Calculated properties

HSE06 predicts that CdSb2S3I2 in C2/m has a calculated smallest direct gap of 1.90 eV.